Simulation summary

When Cd4Mn6TeS3Se6 (space group Pm, monoclinic) (AFM, alternating (010) planes) is calculated with HSE06 hybrid DFT, the net moment is 0.00 μB/atom.